Crystal & Symmetry & Case & Theory & Remark & Result \\
\hline
monoclinic Tb2Ta2C3 (001) & C2/m, #12 & - & r²SCAN & on the C side of (001), with the saddle 0.44 eV below the gas & activation barrier Ea for dissociative adsorption of NH3(g) calculated with the r2SCAN functional 0.00 eV \\
tetragonal YNi4P2 (211) & P42/mnm, #136 & - & r²SCAN & on (211), with the saddle 0.30 eV below the gas & activation barrier Ea for dissociative adsorption of NH3(g) calculated with the r2SCAN functional 0.00 eV \\
V2FeB2 & P4/mbm & (201) surface & r²SCAN & on (201), with the saddle 0.33 eV below the gas & activation barrier Ea for dissociative adsorption of NH3(g) calculated with the r2SCAN functional 0.00 eV \\
orthorhombic ordered Hf0.25Ti0.75N (201) & Cmmm, #65 & - & r²SCAN & on (201), with the saddle 0.17 eV below the gas & activation barrier Ea for dissociative adsorption of NH3(g) calculated with the r2SCAN functional 0.00 eV \\
NbCoSn half-Heusler (110) & - & - & r²SCAN & on (110), with the saddle 0.92 eV below the gas & activation barrier Ea for dissociative adsorption of NH3(g) calculated with the r2SCAN functional 0.00 eV \\
hexagonal Hf2CBi (0001) & P63/mmc, #194 & - & r²SCAN & on the Hf side of (0001), with the saddle 0.66 eV below the gas & activation barrier Ea for dissociative adsorption of NH3(g) calculated with the r2SCAN functional 0.00 eV \\
cubic Hf2MoTl (110) & Fm-3m, #225 & - & r²SCAN & on (110), with the saddle 0.49 eV below the gas & activation barrier Ea for dissociative adsorption of NH3(g) calculated with the r2SCAN functional 0.00 eV \\
Zr3TaN4 & R-3m & (01-18) surface & r²SCAN & on (01−18), with the saddle 0.09 eV below the gas & activation barrier Ea for dissociative adsorption of NH3(g) calculated with the r2SCAN functional 0.00 eV \\
Zr6Cu7Zn16 & Fm-3m & (100) surface & r²SCAN & on (100), with the saddle 0.18 eV below the gas & activation barrier Ea for dissociative adsorption of NH3(g) calculated with the r2SCAN functional 0.00 eV \\
L21 Ni2NbAl (110) & - & - & r²SCAN & on (110), with the saddle 0.41 eV below the gas & activation barrier Ea for dissociative adsorption of NH3(g) calculated with the r2SCAN functional 0.00 eV \\
rhombohedral Sc2SiS (10-14) & R-3m, #166 & - & r²SCAN & on (10−14), N next to Sc, H to Sc and Si & activation barrier Ea for dissociative adsorption of NH3(g) calculated with the r2SCAN functional 0.07 eV; dissociation barrier of adsorbed NH3 (r2SCAN) 1.04 eV; r²SCAN transition state energy for dissociative chemisorption of NH3 0.074 eV; r²SCAN co-adsorption energy of adjacent NH3 fragments -0.35 eV \\
cubic Ba (110) & Im-3m, #229 & - & r²SCAN & on (110) & activation barrier Ea for dissociative adsorption of NH3(g) calculated with the r2SCAN functional 0.38 eV; dissociation barrier of adsorbed NH3 (r2SCAN) 0.90 eV; r²SCAN transition state energy for dissociative chemisorption of NH3 0.375 eV; r²SCAN co-adsorption energy of adjacent NH3 fragments -1.89 eV \\
Zr4SiC2 & P63/mmc & (0001) surface & r²SCAN & on (0001), with the saddle 0.73 eV below the gas & activation barrier Ea for dissociative adsorption of NH3(g) calculated with the r2SCAN functional 0.00 eV \\
orthorhombic Dy4Ni3Ge (001) & Pmm2, #25 & - & r²SCAN & on the first side of (001), with the saddle 0.19 eV below the gas & activation barrier Ea for dissociative adsorption of NH3(g) calculated with the r2SCAN functional 0.00 eV \\